Calculated properties

- MnRu2In3 in P4/mmm: DFT-PBEsol VRH shear modulus G 63.68 GPa, Young's modulus (Voigt–Reuss–Hill average) 166.7 GPa, elastic modulus C$_{11}$ 191.6 GPa, elastic modulus C$_{12}$ 107.7 GPa, elastic modulus C$_{13}$ 128.9 GPa, elastic modulus C$_{33}$ 198.5 GPa
- NbCr3Al2C2 in P3m1: PET-OMat-S (machine-learned potential) VRH shear modulus G 105.0 GPa, Young's modulus (Voigt–Reuss–Hill average) 257.5 GPa, elastic modulus C$_{11}$ 285.5 GPa, elastic modulus C$_{12}$ 68.67 GPa, elastic modulus C$_{13}$ 108.3 GPa, elastic modulus C$_{33}$ 273.2 GPa